First-principles data

(011̄2) Zn₉Be₂Mn₂As₂Te₁₀ surface (P3m1) / r²SCAN+rVV10 / surface energy 0.75 J/m2
GeSi₂P₄ (P4̄2m) / r²SCAN+rVV10 / density ρ 3.14 g/cm³ / energy above the lowest-energy combination of other phases 55 meV per atom / E_coh per atom 4.08 eV per atom / D(EF) 0.01 per eV per atom